First-principles data

In6PSb2As3 (C2) was studied in PET-MAD-S 1.6 (machine-learned potential), where its E_form equals -0.3 eV atom⁻¹. Within TM, MgTlAlSeTe3 (P1) is found to have a harmonic average of the effective mass of holes over crystal directions of 0.254 m0. VTaP2 (P-3m1) was studied in HSEsol, where its cell volume per atom equals 14 Å3/atom. HfCuGe (P63mc) (on the lattice of HfCuSn) was studied in DFT-PBEsol (remark: without LO-TO splitting), where its highest optical phonon frequency at Γ equals 174 cm-1.